tetragonal Ti₄MoIr₅ in P4/mmm, tetragonal by DFT-PBEsol -> lowest Γ-point phonon frequency excluding acoustic modes (imaginary reported as negative) 42.94 cm⁻¹
tetragonal Pd₂AuGa₂ in P4/mbm, tetragonal, Cd-on-Au substitution, on 1 of 6 sublattice sites by SevenNet-l3i5 (machine-learned potential) -> substitution energy E_sub -0.18 eV
monoclinic Ag₂GaAl₆ in C2/m, monoclinic, neutral Ne interstitial, 27-site supercell, all Δμ = 0 relative to the elemental phases by rMS-RPBEl (remark: doubtful: it includes the strain energy of another functional's geometry) -> formation enthalpy 4.50 eV
TiNi2Si2 in I4/mmm, Al substituting for Si, 5.56% Al by DFT-r2SCAN -> a-axis lattice constant 3.594 Å, c 9.909 Å, average distance from the dopant site to its 5 nearest neighbors 2.301 Å, per-atom volume change ΔV/V0 0.562 %
monoclinic Ba₃SrAg₄As₂Sb₂ in Cm, monoclinic by MACE-MPA-0 (machine-learned potential) -> isotropic aggregate VS 1.976 km/s, Debye characteristic temperature from elastic data 211.4 K
orthorhombic HfTiV₂O₈(010) slab in Cmmm, orthorhombic, 9.9 Å slab by DFT-r2SCAN -> mean nearest-neighbour distance 1.895 Å, slab thickness between the outermost nuclei 8.848 Å, minimum nearest-neighbour distance 1.796 Å
tetragonal ZrTiPd₁₄ in P4/mmm, tetragonal, neutral Ti antisite on the Pd site (site 3 of 5), 32 atoms per supercell by DFT-r2SCAN -> average nearest-neighbor outward relaxation at the defect site -0.033 Å, maximum displacement of a host atom from its unrelaxed position 0.062 Å
rhombohedral CuRhF₆ in R3̄, rhombohedral, neutral H interstitial, 32 atoms per supercell by PBEsol+SOC -> net spin magnetic moment per cell 6.937 Bohr magnetons, max. atomic spin moment ms 0.779 Bohr magnetons, maximum on-site orbital magnetic moment (absolute value) 0.081 Bohr magnetons
rhombohedral Zr₂WVC₄ in R3m, rhombohedral by HSE12s -> mean density of states in a window of roughly ±0.2 eV centred on EF 0.250 states/eV per atom
HgP2 in P63/mmc by DFT-PBEsol -> lowest Γ-point phonon frequency excluding acoustic modes (imaginary reported as negative) 13.73 cm⁻¹
Sr2MgZnBi4 in I-4m2, (100) surface, 4.5 Å film by DFT-r2SCAN -> IP 4.11 eV
monoclinic Fe₂Pd₆Ag in C2/m, monoclinic by DFT-PBEsol (remark: without LO-TO splitting) -> highest optical phonon frequency at Γ 232 cm⁻¹
hexagonal Ba₂TlPCl₂(112̄0) slab in P6̄m2, hexagonal, 6.6 Å slab by DFT (LDA) (remark: doubtful: the gap is so narrow that the bands may be crossed or inverted) -> calculated band gap Eg 0.08 eV
orthorhombic MnAl₂ in Cmcm, orthorhombic, Tl-on-Al substitution (next to 6 Al and 6 Mn), on 1 of 24 sublattice sites by r2SCAN+rVV10 (remark: not the ground state) -> mean density of states in a window of roughly ±0.4 eV centred on EF 0.452 states/eV per atom, spin polarisation of the electronic states near the Fermi level -28.18 %, net spin magnetic moment per cell 29.3 Bohr magnetons, max. atomic spin moment ms 2.890 Bohr magnetons
hexagonal WNi₇ in P6̄m2, hexagonal, Pd-on-Ni substitution (site 3 of 3), on 1 of 21 sublattice sites by DFT-r2SCAN -> a-axis lattice constant 5.032 Å, c 4.096 Å, average distance from the dopant site to its 12 nearest neighbors 2.563 Å, per-atom volume change ΔV/V0 1.832 %
orthorhombic CdZn₄S₃Te₂ in Imm2, orthorhombic by DFT-PBEsol -> me* 0.11 m_0